With vdW-DF-C09, we obtain for the (110) Zr4CoAg surface in P4/mmm (9.0 Å film) a density of states within about 0.2 eV of the Fermi energy of 1.058 states/eV per atom and a maximum local spin moment of 0.004 μB.
With DFT (r2SCAN), we obtain for YZrB4 in P6/mmm a density of states within about 0.2 eV of the Fermi energy of 0.223 states/eV per atom.
Calculations on the (101) Rh4Pt surface in I4/m (9.7 Å film) with hybrid DFT (HSE06) yield a density of states within about 0.2 eV of the Fermi energy of 0.919 states/eV per atom.
With DFT (PBEsol), we obtain for the (110) bcc Fe surface (11.8 Å film) a density of states within about 0.2 eV of the Fermi energy of 1.059 states/eV per atom, a spin polarization P close to the Fermi level of 24.19 %, a maximum local spin moment of 2.440 μB, a magneto-crystalline anisotropy energy per atom (positive values indicate an easy axis) of 0.062 meV atom⁻¹, a MCA energy per film area (positive: easy axis, negative: easy plane) of 1.091 mJ/m² and an orbital moment m_orb of the most strongly magnetic element of 0.045 μB.
Calculations on the (11-20) BaAuZnIn surface in R3m (9.1 Å film) with optPBE-vdW yield a density of states within about 0.2 eV of the Fermi energy of 0.548 states/eV per atom.
With HISS, we obtain for Ti4AlC2S in P-6m2 a density of states within about 0.2 eV of the Fermi energy of 0.188 states/eV per atom.
Calculations on the (010) Mg4La2PtPd surface in Amm2 (6.4 Å film) with HISS yield a density of states within about 0.2 eV of the Fermi energy of 0.548 states/eV per atom.
With r2SCAN+SOC, we obtain for the (100) Ba3Pd7In2 surface in C2/m (4.7 Å film) a density of states within about 0.2 eV of the Fermi energy of 0.441 states/eV per atom.